amorphous multicomponent oxide with In, Ga and Zn cations in a mole ratio of 5:1:6, Zn atom (bonded to 4 O; 3.54 Å from the defect) at an O vacancy holding one H (charge -1; as H on metal; the missing O was bonded to 2 In and 2 Zn; nearest metals Zn at 1.8 Å, In at 2.0 Å, Zn at 2.3 Å, In at 2.7 Å and In at 3.7 Å) | r2SCAN (remark: not checked against measurements; a learned potential made the glass; it may ionize in a larger cell; metals trap two of the electrons, and in HSE06 such forms are almost never as stable as charge +1; without the cell's charged background, about 0.2 eV higher per unit of positive charge; with the core hole its sign may differ) | initial-state Zn 1s binding-energy shift (relative to its element's mean in the defect-free film) -0.32 eV | initial-state Zn 1s binding-energy shift (relative to the same atom without the defect) -0.15 eV
diamond (carbon), hydrogen at an interstitial site, charge -1, D3d symmetry, atom: the defect's H, with 2 C as neighbours | r2SCAN | bond angle C-H-C 180 degrees
cubic boron nitride (F-43m, No. 216), chlorine diffusing interstitially, path: the lowest for long-range travel, charge +1 | r2SCAN (remark: not checked against measurements) | migration barrier at a hydrostatic volume change of -1.5% 2.903 eV | migration barrier at a hydrostatic volume change of +1.5% 2.998 eV | migration barrier at -2% biaxial strain in the (001) plane in the most favourable orientation 3.398 eV | migration barrier at +2% biaxial strain in the (001) plane in the most favourable orientation 3.124 eV | migration barrier at -1% strain under uniaxial stress along [110] in the most favourable orientation 2.908 eV | migration barrier at +1% strain under uniaxial stress along [110] in the most favourable orientation 2.952 eV
bare monoclinic HfO2(001), ordered monolayer of the alcohol C18H38O (R-OH → RO* + H*, R = octadecyl, H* on a surface anion), 3.79 molecules per nm², 1 per cell | BEEF-vdW on rev-vdW-DF2 geometries (remark: this kind of calculation missed its lab check; such changes were mostly too negative) | change in work function on coating (the step in the vacuum level, with no band bending) -1.29 eV